Mn₃Pt [P6₃/mmc]
functional: r2SCAN
net spin moment (with spin-orbit coupling): 3.67 μB per formula unit

La₈Sb₅Te [I4̄]
functional: r²SCAN+rVV10
net spin moment (with spin-orbit coupling): 1.10 μB per formula unit

Pu₃HfO₇ [Cmcm]
functional: r2SCAN
net spin moment (with spin-orbit coupling): 13.56 μB per formula unit

La₃U₂O₁₀ [P1]
functional: r²SCAN+U
net spin moment (with spin-orbit coupling): 0.92 μB per formula unit